DFT results

We ran DFT-r2SCAN on a (100) slab of Sc4Bi2O (space group I4/mmm) (film thickness 4.3 Å) and found that its specific surface energy is 1.03 J m⁻².

We ran DFT-r2SCAN on a neutral Sc vacancy in Sc2ZrO (space group Cmmm) (36-atom cell, from the pure elements) and found that its ΔEf is 2.37 eV.

We ran SevenNet-l3i5 (machine-learned potential) on K4CuAgSb2 (space group C2/m) and found that its bulk modulus B0 is 16 GPa.

When a neutral Zr-site vacancy (VZr) in MgZrAuAg (space group F-43m) (vs. pure elements, 32 atoms/cell) is calculated with OFR2 (remark: doubtful: it includes the strain energy of another functional's geometry), the ΔEf is 1.81 eV.

When CaMn2I6 (space group P-31m) is calculated with rVV10, the maximum atom-resolved spin moment is 4.533 μ_B.

We ran HSE12s on HfZr2S2Te3Se (space group Cm) (remark: doubtful: it includes the strain energy of another functional's geometry) and found that its HfZr2S2Se4–HfZr2S2Te4 mixing energy (Cm endmembers as reference) is 2.908 meV atom⁻¹.

When Mg substituting for Ag (next to 10 Ag and 2 Pd) in Pd2Ag7 (space group P-31m) (1 in 21) is calculated with SG4 (remark: doubtful), the D(E) averaged from about 0.4 eV below to about 0.4 eV above EF is 0.385 states/eV per atom.

We ran DFT-r2SCAN on Hg2ZnTe3 (space group I-4m2) and found that its lattice parameter along the a axis is 4.522 angstrom and its c lattice constant is 19.39 angstrom.